formula & symmetry & system & method & remark & result \\
\hline
θ-alumina & C2/m, no. 12 & pair made of an Al monovacancy and Hf replacing Al, charge 0, spin 1, on the Al site with 4 O at a mean 1.77 Å and the Al site with 4 O at a mean 1.77 Å, about Cs symmetry, nucleus: Al with 6 O at 1.86 to 2.02 Å, 1.89 Å from the atom with the most spin, mean of 2 alike & HSE06 hybrid DFT & the ground state is unsure & ²⁷Al C$_{Q}$ 2.67 MHz; EFG asymmetry parameter η 0.64; ∫(ρ↑ − ρ↓) dV over the atom's Voronoi cell -0.005 electrons; PAW-sphere s spin population of the atom -0.003 electrons; N$_{p}$↑ − N$_{p}$↓ in the atom's PAW sphere -0.004 electrons; integrated d spin density inside the atomic PAW sphere -0.001 electrons \\
wurtzite AlN & P63mc & Re on Al's site, charge -1, spin 5/2, about C3v symmetry, nucleus: Al with 4 N at 1.89 Å, 5.14 Å from the atom with the most spin & r2SCAN on HSE06 geometries & - & ²⁷Al C$_{Q}$ 0.76 MHz; ∫(ρ↑ − ρ↓) dV over the atom's Voronoi cell 0.004 electrons \\